First-principles data

HSE run on monoclinic HfO2 (P21/c), La on Hf's site next to Si on Hf's site, charge 0, spin 1/2, about C1 symmetry (remark: a lower, rearranged state exists) finished: net spin on all the Hf atoms = -0.02 electrons, net spin on all the La atoms = 0.01 electrons, net spin on all the O atoms = 1.02 electrons, net spin on all the Si atoms = 0.00 electrons